compound  symmetry  functional  ΔEf [eV/atom]
Sr(OH)Cl·2H2O  P4/nmm  r2SCAN+rVV10  -1.61
TaNb3Mn8  P1  r2SCAN  -0.04
LaPd4Cu2  I4/mmm  r2SCAN  -0.45
H2BOF3·H2O  P21/c  r2SCAN+rVV10  -1.93